Simulation summary

Formula	Symmetry	Case	Method	Bulk modulus B0 [GPa]	experiment
ordered In₀.₄Al₀.₆As	R3m, rhombohedral	-	PET-OMat-S (machine-learned potential)	58	-
Co2Ni	Cm	-	EAM (force field)	191	-
Ta₂MoOs	Fm3̄m, cubic	-	PBE	266	-
Ru₄HfTaSi₄	P4/mmm, tetragonal	-	PET-OMat-S (machine-learned potential)	206	-
cubic SrSnO₃	-	-	PET-MAD-S 1.6 (machine-learned potential)	160	-
In₃PAs₂	P3m1, trigonal	-	PBE	51	-
ordered Hg₀.₅Cd₀.₅Se₀.₅Te₀.₅	R3m, rhombohedral	-	Stillinger-Weber (force field)	47	-
ZrGe₄SiN₈	C2/m, monoclinic	-	PET-OMat-S (machine-learned potential)	195	-
rock-salt GaAs	Fm-3m	-	PBEsol	86	GaAs (F-43m): bulk modulus = 74.8 GPa (single crystal, 300 K, from single-crystal elastic constants)
rock salt HfC	Fm3̄m, cubic	-	r2SCAN	253	bulk modulus = 241 GPa (298 K)
Cs₂CuScBr₆	P4/mmm, tetragonal	-	PET-OMAD-S (machine-learned potential)	20	-
Cd4STe3	Pmm2	on the lattice of Hg4STe3	SevenNet-l3i5 (machine-learned potential)	34	-